Computed values

HISS run on near-interfacial V_O in an amorphous La2O3/SiO2 bilayer, both layers amorphous, depth in a-SiO2 = 1.6 Å, relative to interface 1 (remark: one site in one model; a metastable level in HSE06; the defect moves or rebonds away from this site; a nearby site is lower; a lower state of another sort isn't counted; the same calculation in HSE06 missed its lab check) finished: Fermi level above the amorphous La2O3 VBM at which charge states +2 and +1 have equal formation energy = 4.88 eV